DFT results

derived from r2SCAN and from AFQMC on cohesion (with the RPA's size correction) run on theta-Al2O3 [C2/m, #12] finished: cohesive energy per volume by AFQMC = 0.686 eV/Å³